Computed values

the reaction Al(CH3CH(CH2)CH3)2(CH3O)* → Al(CH3CH(CH2)CH3)2* + CH3O* on Al-terminated Al3Ta(110); harmonic transition-state theory on r2SCAN+rVV10//rev-vdW-DF2 (remark: the same calculation in rev-vdW-DF2 missed its lab check on barriers; a bond is so stretched that an adsorbate may be little more than its pieces); log10 k_fwd (s⁻¹) at 200 °C 3.1; log10 k_fwd (s⁻¹) at 300 °C 4.8; log10 k_fwd (s⁻¹) at 400 °C 5.9
shorted metal-ferroelectric-metal structure of Pca2_1 Hf0.5Zr0.5O2(001) with Ti-terminated TiN(111) as top and bottom electrodes, single-domain ordered alloy with 8 cation layers, abrupt contacts to rock-salt TiN strained to the film's lattice, zero of polarization at cubic fluorite, polarized toward the top contact, where 1/2 F is added per outermost cation; r2SCAN+rVV10 (remark: not checked against measurements; sensitive to spin); E⊥ in the film (normal to the film plane, negative if opposing P) -1.1 MV/cm
threefold-coordinated Ga with a dangling bond, bonded to two As and one O, near the interface of Al2O3 on the Ga-terminated GaAs(001) surface, 0.8 Å into the GaAs from interface 1, the upper cation-terminated (001) face of GaAs against Al2O3, total charge +1, reaction: Ga-H + H on an anion → bare Ga + H2; r2SCAN + harmonic transition-state theory (remark: one path at one site in one model; only H's modes are counted, with one too many at the saddle; no tunnelling; not checked against measurements); deuterium kinetic isotope effect (kH/kD) on the forward rate constant at 125 °C 1.7; deuterium kinetic isotope effect (kH/kD) on the forward rate constant at 400 °C 1.2
isolated neutral Co–Ni diatomic system, lowest-lying state found, central collision (b = 0), energy in the centre-of-mass frame; scalar-relativistic MP2 (remark: not checked against measurements); internuclear separation at closest approach for E = 300 eV 0.721 Å; internuclear separation at closest approach for E = 1000 eV 0.523 Å; internuclear separation at closest approach for E = 3000 eV 0.3735 Å
a-In–Ga–Zn–O with cation ratio In:Ga:Zn = 1:1:2, Zn atom (bonded to 4 O at 1.83 to 2.30 Å), pristine, quenched model 6; r2SCAN with semicore states (remark: such values missed their lab check; a learned potential made the glass); QCC C_Q for Zn-67 43.0 MHz
transition state of the gas-phase reaction MoOF4 + Si(OH)2(OSiH3)2 → MoO(OSi(OH)(OSiH3)2)F3 + HF, singlet path; second reactant: a molecular model of a geminal silanol; surface modeled: silica; ωB97X-V; d(H–F) of the forming bond 1.20 Å; Mayer bond order between the bond-forming H and F atoms 0.43
free-standing brookite TiO2(001) slab with 5 cation layers, bare slab, Miller indices for a 9.2 × 5.4 × 5.1 Å cell; r2SCAN+rVV10 (remark: not checked against measurements); σ_surf along the 5.44 Å cell vector (tension-positive convention) -0.93 N/m; tension-positive surface stress at right angles to the cell's 5.44 Å side -1.35 N/m; shear surface stress abs(f12) (axis 1 along the 5.44 Å lattice vector) 0.01 N/m
4H-silicon carbide (P6_3mc), bismuth dopant on a carbon site, site 2b, first coordination shell 4 × Si, average site–Si distance 1.88 Å; HSE06 (remark: this method missed its lab check); lower end of the stable charge-state range 0.00 e
β-Si3N4 (P63/m), interstitial C, net spin 1 μB at charge -1 and 0 μB at charge -2, in a metastable form at charge -1; r²SCAN; configuration-coordinate difference ΔQ between the q = -1 and q = -2 equilibrium geometries 3.04 amu^½ Å; max. atomic displacement, -1/-2 0.54 Å
isolated neutral Si–Nb diatomic system, lowest-lying state found, central collision (b = 0), energy in the centre-of-mass frame; scalar-relativistic CCSD(T) (remark: not checked against measurements); internuclear separation at closest approach for E = 1 eV 1.745 Å; internuclear separation at closest approach for E = 3 eV 1.666 Å; internuclear separation at closest approach for E = 10 eV 1.506 Å; internuclear separation at closest approach for E = 30 eV 1.279 Å; internuclear separation at closest approach for E = 100 eV 1.016 Å; internuclear separation at closest approach for E = 300 eV 0.758 Å
the gas-phase dissociative electron attachment e⁻ + B(OiPr)3 → B(OiPr)2⁻ + OiPr; PBE0-D3(BJ)//ωB97X-D3(BJ) (remark: not checked against measurements); thermodynamic threshold (T = 0 K) 5.24 eV
monoclinic TaPt3 intermetallic (P2_1/m), r2SCAN-relaxed structure, a < b < c; LAK + Boltzmann transport with a constant mean free path (remark: not checked against measurements); transverse orbital magnetoresistance Δρ/ρ at Bλ = 100 T nm (averaged over three axes) 1.6 %; transverse orbital magnetoresistance Δρ/ρ at Bλ = 1000 T nm (averaged over three axes) 45 %; longitudinal Lorentz-force magnetoresistance Δρ/ρ0 (three-axis mean, B × mean free path = 100 T nm) 0.74 %; longitudinal Lorentz-force magnetoresistance Δρ/ρ0 (three-axis mean, B × mean free path = 1000 T nm) 18 %
the reaction SiI3CH3* → CH3* + SiI3* on Si-terminated TiSi(210) (axes b < c < a); RPBE//rev-vdW-DF2 (remark: only an estimate, as no saddle converged; further bonds break past the saddle); apparent activation energy relative to the gas-phase reactant 1.18 eV
atomic Cl adsorbed on Si-terminated tetragonal MoSi2(112) precovered with 9.7 N per nm², 1.24 nm² cell; RPBE//rev-vdW-DF2 (remark: the same calculation in rev-vdW-DF2 missed its lab check on clean surfaces; the surface itself rearranges; the layer has a lower arrangement that the search missed; may include a further rebuilding of the surface); E_ads (negative if bound) -3.56 eV; change in adsorbate binding energy from the clean surface (positive = weakened, negative = strengthened) -0.11 eV
gas-phase dissociative ionization e⁻ + GaMe(OH2) → Ga(OH2) + CH3⁺ + 2 e⁻; r2SCAN-D4//ωB97X-D3(BJ) (remark: not checked against measurements); thermodynamic threshold (T = 0 K) 12.65 eV
unsupported 6-cation-layer ZrO2 (100) slab cleaved from the tetragonal P42/nmc phase, bare slab, Miller indices for a 3.6 × 3.6 × 5.2 Å cell; PBEsol on r2SCAN+rVV10 geometries (remark: not checked against measurements); polymorph energy of the bulk from which the slab was cut, measured from the monoclinic (P21/c) bulk 78.7 meV per cation
orthorhombic BaIrIn2 intermetallic (Cmcm), r2SCAN-relaxed structure, a < c < b; r2SCAN + spin-orbit coupling + Boltzmann transport with a constant mean free path (remark: the same calculation in r2SCAN missed its lab check; so anisotropic that a polycrystal's value can lie far from the mean); apparent Hall density at T = 295 K based on the magnitude of the average RH 3.02 ×10²² cm⁻³; μH/λ at 295 K (mean free path λ in nm) 0.900 cm²/Vs
reaction Rh(C2H4)2(Cp)* → Rh(C2H4)2* + (Cp)* on Rh(111) precovered with 12.7 H per nm², A = 1.57 nm²; harmonic transition-state theory on r2SCAN+rVV10//rev-vdW-DF2 (remark: the same calculation in rev-vdW-DF2 missed its lab check on clean surfaces' barriers; any barrier to entering the layer is left out; DFT didn't follow the whole path; the saddle is mainly another motion than the bond's breaking; the slab's lower magnetic state isn't used; may be too fast, as any rise to the separated fragments isn't counted); log10 γ (reaction probability per gas-phase collision with the surface, no blocking by the layer, 300 °C) 0.0
argutite (germania), defect pair of an arsenic dopant on a germanium site and a vacant germanium site, charge -3, atom: O with 2 Ge at 1.75 to 1.76 Å, 2.0 Å from the defect; r²SCAN; ground-state partial charge on oxygen from Bader analysis -1.27 e; shift in the QTAIM atomic charge of O from its value in the defect-free crystal 0.02 e
combined attack of HF and H3O⁺ on an Al(OH)2(H2O)-NHAl(OH)2(H2O) cluster representing AlN with Al–N bond rupture in aqueous medium, route starting with metal binding of the new group, in 1 M pre-associated etchant with 3 extra explicit solvent waters; r2SCAN-D4/SMD//B3LYP-D4 (remark: this method missed its lab check; the metal has fewer neighbors than in many solids, so may react far more easily than its film; the metal may hold too few waters; ωB97M-V's barriers on metals are below measured ones; forms with a further bridge, which can be much lower, were left out); ΔG‡ at 25 °C (maximum rise in G from the reactants or any prior minimum) 72.0 kJ mol⁻¹; log10 of the reaction rate per bond in 1/s from the Eyring equation at 25 °C with the preassociated etchant complex at 1 M 0.2
La-substituted wurtzite GaN (8.33% cation-site substitution), film orientation (0001), +3% biaxial strain, single quasi-random Ga44La4N48 supercell, mono-domain; LDA (remark: not checked against measurements); piezoelectric coefficient e33 1.36 C m⁻²; piezoelectric coefficient e31 -0.24 C m⁻²; piezoelectric coefficient e15 -0.21 C m⁻²; substrate-clamped piezoelectric coefficient (e31,f) -0.66 C m⁻²
bare Cu(111) slab, reaction Ru(EtCp)2 → C14H17Ru* + H* (by C-H scission; Ru(EtCp)2 = bis(ethylcyclopentadienyl)ruthenium), supercell area of 0.88 nm²; optB88-vdW//r2SCAN+rVV10 (remark: r2SCAN+rVV10 missed its lab check on barriers; crowded by its periodic images); reaction barrier from the adsorbed state 1.33 eV; apparent activation energy relative to the separated reactants 0.17 eV
gas-phase dissociation InMe3(C2H4) → InMe2(C2H4) + CH3; ωB97M-V//ωB97X-D3(BJ) (remark: not checked against measurements); BDE at 0 K 2.73 eV
polar orthorhombic (Pca21) ZrO2 with N on 3.12% of the anion sites and compensating vacancies on 1.56% of the O sites, (111)-oriented film, +2% biaxial strain, Zr32O61N2 supercell; GGA-PBEsol (remark: not checked against measurements); calculated bandgap energy (counting any defect levels) 3.27 eV